Simulation summary

substitutional Sn at a top-layer Si site of Co/Si-terminated CoSi(100) by rev-vdW-DF2 -> Sn z-coordinate relative to the top atoms of the clean slab (positive towards vacuum) 0.65 Å, distance of Sn from the ideal lattice position 0.65 Å, minimum Sn–Co interatomic distance 2.53 Å, minimum Sn–Si interatomic distance 2.92 Å, partial charge on Sn from Bader analysis 0.34 e, maximum displacement of the host atoms 0.11 Å